| Crystal | Case | Method | Remark | Sphere-projected s population difference for the same atom (defective minus defect-free) |
|---|---|---|---|---|
| reduced-density amorphous InGaZnO4 (ρ = 4.75 g cm⁻³) | Ga atom (with a share of the trapped electrons; neighbours O at 1.87, 1.89 and 1.94 Å; nearest metal Ga at 2.42 Å; 3.14 Å from the defect) at interstitial H (charge -1; as a hydroxyl; nearest metals Ga at 2.4 Å, Zn at 2.6 Å, In at 2.6 Å, Ga at 3.0 Å and Ga at 3.1 Å) | r2SCAN meta-GGA | a learned potential made the glass; metals trap two of the electrons, and in HSE06 such forms are almost never as stable as charge +1; includes a lasting rearrangement of the glass | 0.09 |